DFT results

When TiWB (Cmcm) is calculated with r2SCAN meta-GGA, the ε1 at 633 nm is 5.2 and the imaginary part of the relative permittivity at 633 nm is 25.

We ran r2SCAN meta-GGA on Pd9Al2Sb (P4/mmm) and found that its ρλ along the worst axis is 16.3 ×10⁻¹⁶ Ω m².